DFT results

Formula, System, Method, Remark, "Change in peak energy of the proposed reaction pathway from the clean surface, both referenced to the gas phase [eV]"
reaction AlH3(N(CH3)3)* → AlH3* + N(CH3)3* on Al/Ir-terminated IrAl(110) precovered with 9.8 F per nm², 1.02 nm² cell, RPBE//rev-vdW-DF2, the layer has a lower arrangement that the search missed; the surface itself rearranges; counts from the reactant's rearranged layer; the search may have missed a lower arrangement of the layer; may include a further rebuilding of the surface; no saddle was found on the path; the clean surface's value is doubtful, -1.29